Computed values

With DFT (PBEsol), we obtain for a H$_\text{i}$ center in diamond cubic Si (lowest-energy state along the hop path) (remark: the same calculation in r2SCAN missed its lab check) a min eig(P$_{ij}$), elastic dipole tensor, q = -1, E$_{F}$ − E$_{VBM}$ = 0 (positive for expansion) of -1.7 eV, an intermediate principal component of the defect elastic dipole in charge state -1, Fermi energy at the valence-band maximum, positive for a defect that expands the host of 0.1 eV and a largest eigenvalue of the defect force-dipole tensor at charge -1, with the Fermi level at the valence band edge (positive when the defect expands the lattice) of 0.1 eV. Calculations on Co on Ni's site in MnP-type NiSi (space group Pnma) with DFT (PBEsol) (remark: not checked against measurements) yield a lowest principal elastic dipole moment (positive sign: defect expands the lattice) of -1.7 eV, an intermediate eigenvalue of the elastic dipole tensor (positive for lattice expansion) of -1.6 eV and a highest principal component of the elastic dipole tensor, P$_{max}$ (positive for expansion of the host) of 0.0 eV. With DD-r²SCAN, we obtain for the Va$_\text{Zr}$–Va$_\text{O}$ complex in ordered Hf$_{0.5}$Zr$_{0.5}$O$_{2}$ (space group Pc) (alloy with ordered site occupancies, energetically preferred defect structure taken separately for each charge) (remark: not checked against measurements) a min eig(P$_{ij}$), elastic dipole tensor, q = -2, E$_{F}$ − E$_{VBM}$ = 0 (positive for expansion) of 0.9 eV, an intermediate principal component of the defect elastic dipole in charge state -2, Fermi energy at the valence-band maximum, positive for a defect that expands the host of 7.5 eV and a largest eigenvalue of the defect force-dipole tensor at charge -2, with the Fermi level at the valence band edge (positive when the defect expands the lattice) of 15.5 eV. With DFT (r2SCAN), we obtain for an O$_\text{i}$ center in InGaZnO$_{4}$ (space group P2/m) (ordered cations, ground-state configuration in each charge state) (remark: not checked against measurements) a minimum principal component of the elastic dipole tensor for q = 0 (positive = expansive) of 6.7 eV, an intermediate eigenvalue of the elastic dipole tensor in charge state 0 (positive for lattice expansion) of 7.7 eV and an elastic dipole tensor, max. principal value (q = 0, > 0 for expansion) of 17.3 eV. With DFT (r2SCAN), we obtain for Si-site vanadium in β-Si$_{3}$N$_{4}$ (space group P6$_{3}$/m) (minimum-energy configuration at every charge state) (remark: not checked against measurements) a min eig(P$_{ij}$), elastic dipole tensor, q = +1, E$_{F}$ − E$_{VBM}$ = 0 (positive for expansion) of 4.6 eV, an intermediate principal component of the defect elastic dipole in charge state +1, Fermi energy at the valence-band maximum, positive for a defect that expands the host of 6.8 eV and a largest eigenvalue of the defect force-dipole tensor at charge +1, with the Fermi level at the valence band edge (positive when the defect expands the lattice) of 8.0 eV. With DFT (r2SCAN), we obtain for a Ge$_\text{N}$ center in wurtzite GaN (space group P6$_{3}$mc) (minimum-energy configuration at every charge state) (remark: not checked against measurements) a minimum principal component of the elastic dipole tensor for q = 0 (positive = expansive) of 17.2 eV, an intermediate eigenvalue of the elastic dipole tensor in charge state 0 (positive for lattice expansion) of 23.9 eV and an elastic dipole tensor, max. principal value (q = 0, > 0 for expansion) of 25.8 eV. With DFT (r2SCAN), we obtain for a vacancy of Hf next to a vacancy of O in HfO2 (space group Pca21) (in its lowest form at each charge) (remark: not checked against measurements) a min eig(P$_{ij}$), elastic dipole tensor, q = -2, E$_{F}$ − E$_{VBM}$ = 0 (positive for expansion) of 1.7 eV, an intermediate principal component of the defect elastic dipole in charge state -2, Fermi energy at the valence-band maximum, positive for a defect that expands the host of 7.8 eV and a largest eigenvalue of the defect force-dipole tensor at charge -2, with the Fermi level at the valence band edge (positive when the defect expands the lattice) of 14.9 eV. With DFT (r2SCAN), we obtain for the H$_\text{i}$–Ge$_\text{Al}$ complex in α-Al$_{2}$O$_{3}$ (space group R$\bar{3}$c) (minimum-energy configuration at every charge state) (remark: not checked against measurements) a minimum principal component of the elastic dipole tensor for q = 0 (positive = expansive) of 0.7 eV, an intermediate eigenvalue of the elastic dipole tensor in charge state 0 (positive for lattice expansion) of 15.5 eV and an elastic dipole tensor, max. principal value (q = 0, > 0 for expansion) of 15.5 eV. Calculations on Be on In's site in bixbyite In2O3 (space group Ia-3) (in its lowest form at each charge) with hybrid DFT (HSE06) (remark: not checked against measurements) yield a min eig(P$_{ij}$), elastic dipole tensor, q = -1, E$_{F}$ − E$_{VBM}$ = 0 (positive for expansion) of -11.4 eV, an intermediate principal component of the defect elastic dipole in charge state -1, Fermi energy at the valence-band maximum, positive for a defect that expands the host of -5.7 eV and a largest eigenvalue of the defect force-dipole tensor at charge -1, with the Fermi level at the valence band edge (positive when the defect expands the lattice) of -1.1 eV. Calculations on a Sc$_\text{Si}$ center in 4H-SiC (minimum-energy configuration at every charge state) with hybrid DFT (HSE06) (remark: not checked against measurements) yield a min eig(P$_{ij}$), elastic dipole tensor, q = -1, E$_{F}$ − E$_{VBM}$ = 0 (positive for expansion) of 13.3 eV, an intermediate principal component of the defect elastic dipole in charge state -1, Fermi energy at the valence-band maximum, positive for a defect that expands the host of 14.8 eV and a largest eigenvalue of the defect force-dipole tensor at charge -1, with the Fermi level at the valence band edge (positive when the defect expands the lattice) of 14.8 eV. With HSEsol, we obtain for a Li$_\text{Ga}$ center in monoclinic Ga$_{2}$O$_{3}$ (minimum-energy configuration at every charge state) (remark: not checked against measurements) a min eig(P$_{ij}$), elastic dipole tensor, q = -2, E$_{F}$ − E$_{VBM}$ = 0 (positive for expansion) of 2.8 eV, an intermediate principal component of the defect elastic dipole in charge state -2, Fermi energy at the valence-band maximum, positive for a defect that expands the host of 4.0 eV and a largest eigenvalue of the defect force-dipole tensor at charge -2, with the Fermi level at the valence band edge (positive when the defect expands the lattice) of 4.4 eV. Calculations on the Va$_\text{W}$–Mg$_\text{W}$ complex in body-centered cubic W (lowest-energy state along the hop path) with RPBE (remark: the same calculation in PBEsol missed its lab check) yield a lowest principal elastic dipole moment (positive sign: defect expands the lattice) of -11.7 eV, an intermediate eigenvalue of the elastic dipole tensor (positive for lattice expansion) of -5.7 eV and a highest principal component of the elastic dipole tensor, P$_{max}$ (positive for expansion of the host) of -5.7 eV. With DD-r²SCAN, we obtain for the O$_\text{i}$–O$_\text{i}$ complex in zinc-blende Si$_{0.5}$Ge$_{0.5}$ (alloy with ordered site occupancies, energetically preferred defect structure taken separately for each charge) (remark: not checked against measurements) a minimum principal component of the elastic dipole tensor for q = 0 (positive = expansive) of 5.1 eV, an intermediate eigenvalue of the elastic dipole tensor in charge state 0 (positive for lattice expansion) of 11.0 eV and an elastic dipole tensor, max. principal value (q = 0, > 0 for expansion) of 17.3 eV. Calculations on Mg on Al's site next to a vacancy of N in wurtzite AlN (space group P63mc) (in its lowest form at each charge) with DD-r²SCAN (remark: not checked against measurements) yield a min eig(P$_{ij}$), elastic dipole tensor, q = +2, E$_{F}$ − E$_{VBM}$ = 0 (positive for expansion) of 9.1 eV, an intermediate principal component of the defect elastic dipole in charge state +2, Fermi energy at the valence-band maximum, positive for a defect that expands the host of 11.8 eV and a largest eigenvalue of the defect force-dipole tensor at charge +2, with the Fermi level at the valence band edge (positive when the defect expands the lattice) of 22.8 eV. Calculations on a Mn$_\text{Ge}$ center in rutile GeO$_{2}$ (space group P4$_{2}$/mnm) (minimum-energy configuration at every charge state) with DFT (r2SCAN) (remark: the supercell may bias an open shell's anisotropy; not checked against measurements) yield a min eig(P$_{ij}$), elastic dipole tensor, q = -1, E$_{F}$ − E$_{VBM}$ = 0 (positive for expansion) of 3.3 eV, an intermediate principal component of the defect elastic dipole in charge state -1, Fermi energy at the valence-band maximum, positive for a defect that expands the host of 6.0 eV and a largest eigenvalue of the defect force-dipole tensor at charge -1, with the Fermi level at the valence band edge (positive when the defect expands the lattice) of 15.1 eV. Calculations on a Nb$_\text{Si}$ center in alpha-quartz SiO$_{2}$ (minimum-energy configuration at every charge state) with hybrid DFT (HSE06) (remark: the supercell may bias an open shell's anisotropy; not checked against measurements) yield a minimum principal component of the elastic dipole tensor for q = 0 (positive = expansive) of 1.0 eV, an intermediate eigenvalue of the elastic dipole tensor in charge state 0 (positive for lattice expansion) of 2.3 eV and an elastic dipole tensor, max. principal value (q = 0, > 0 for expansion) of 7.7 eV.